We ran G0W0 with spin-orbit coupling on Mg4Se3S (Pm-3m) and found that its calculated band gap is 3.64 eV.